According to DFT (PBE), a neutral P-on-As antisite (PAs) (site 1 of 2) in In₃Ga₂P₃As₂ (space group Cm, no. 8) (30-atom cell) has a mean outward relaxation of the nearest neighbours around the defect of -0.067 Å and a largest displacement of a host atom of 0.070 Å. At the DFT (PBEsol) level, the (100) facet of SnSi₅ (space group I4̄m2, no. 119) (5.9 Å film, hydrogen-capped) shows a calculated E_g^dir of 0.973 eV.